First-principles data

Ge35Te50Se15 glass; r2SCAN+rVV10 (remark: a learned potential made the glass; this method failed its lab check; its conductivities tend to be low); Allen-Feldman thermal conductivity at 100 K 0.133 W m-1 K-1; Allen-Feldman thermal conductivity at 150 K 0.138 W m-1 K-1; Allen-Feldman thermal conductivity at 200 K 0.141 W m-1 K-1; Allen-Feldman thermal conductivity at 250 K 0.142 W m-1 K-1; Allen-Feldman thermal conductivity at 400 K 0.143 W m-1 K-1; Allen-Feldman thermal conductivity at 500 K 0.143 W m-1 K-1
amorphous Sn78In17Si5 oxide; r2SCAN+rVV10 (remark: a learned potential made the glass; this method failed its lab check; its conductivities tend to be low); Allen-Feldman thermal conductivity at 100 K 0.418 W m-1 K-1; Allen-Feldman thermal conductivity at 150 K 0.559 W m-1 K-1; Allen-Feldman thermal conductivity at 200 K 0.657 W m-1 K-1; Allen-Feldman thermal conductivity at 250 K 0.726 W m-1 K-1; Allen-Feldman thermal conductivity at 400 K 0.833 W m-1 K-1; Allen-Feldman thermal conductivity at 500 K 0.865 W m-1 K-1
amorphous Si57Zr22Mg21 oxynitride with 5% N; r2SCAN+rVV10 (remark: a learned potential made the glass; this method failed its lab check; its conductivities tend to be low); Allen-Feldman thermal conductivity at 600 K 1.05 W m-1 K-1
61.7In2O3-15Al2O3-10.3Ga2O3-13.1SnO2 glass (mol%); r2SCAN+rVV10 (remark: a learned potential made the glass; this method failed its lab check; its conductivities tend to be low); Allen-Feldman thermal conductivity at 600 K 0.829 W m-1 K-1
87.2HfO2-10.3SiO2-2.6Ta2O5 glass (mol%); r2SCAN+rVV10 (remark: a learned potential made the glass; this method failed its lab check; its conductivities tend to be low); Allen-Feldman thermal conductivity at 100 K 0.395 W m-1 K-1; Allen-Feldman thermal conductivity at 150 K 0.545 W m-1 K-1; Allen-Feldman thermal conductivity at 200 K 0.661 W m-1 K-1; Allen-Feldman thermal conductivity at 250 K 0.747 W m-1 K-1; Allen-Feldman thermal conductivity at 400 K 0.889 W m-1 K-1; Allen-Feldman thermal conductivity at 500 K 0.934 W m-1 K-1
65.4Bi2O3-13.1Nb2O5-8.4Ta2O5-13.1TiO2 glass (mol%); r2SCAN+rVV10 (remark: a learned potential made the glass; this method failed its lab check; its conductivities tend to be low); Allen-Feldman thermal conductivity at 600 K 0.647 W m-1 K-1
Si11C52H37 glass (ρ = 1.723 g/cm³); r2SCAN+rVV10 (remark: a learned potential made the glass; this method failed its lab check; its conductivities tend to be low); Allen-Feldman thermal conductivity at 100 K 0.313 W m-1 K-1; Allen-Feldman thermal conductivity at 150 K 0.452 W m-1 K-1; Allen-Feldman thermal conductivity at 200 K 0.556 W m-1 K-1; Allen-Feldman thermal conductivity at 250 K 0.636 W m-1 K-1; Allen-Feldman thermal conductivity at 400 K 0.782 W m-1 K-1; Allen-Feldman thermal conductivity at 500 K 0.836 W m-1 K-1
47HfO2-20.5Al2O3-32.5SiO2 glass (mol%); r2SCAN+rVV10 (remark: a learned potential made the glass; this method failed its lab check; its conductivities tend to be low); Allen-Feldman thermal conductivity at 600 K 0.947 W m-1 K-1
amorphous Si51Al39Zr10 oxynitride with 39% N; r2SCAN+rVV10 (remark: a learned potential made the glass; this method failed its lab check; its conductivities tend to be low); Allen-Feldman thermal conductivity at 600 K 1.37 W m-1 K-1
63.6Ga2O3-23.4In2O3-13.1ZnO glass (mol%); r2SCAN+rVV10 (remark: a learned potential made the glass; this method failed its lab check; its conductivities tend to be low); Allen-Feldman thermal conductivity at 600 K 0.905 W m-1 K-1
60.9La2O3-13Al2O3-17.4ZrO2-8.7HfO2 glass (mol%); r2SCAN+rVV10 (remark: a learned potential made the glass; this method failed its lab check; its conductivities tend to be low); Allen-Feldman thermal conductivity at 600 K 0.837 W m-1 K-1
Ge13Te87 glass; r2SCAN+rVV10 (remark: a learned potential made the glass; this method failed its lab check; its conductivities tend to be low); Allen-Feldman thermal conductivity at 600 K 0.130 W m-1 K-1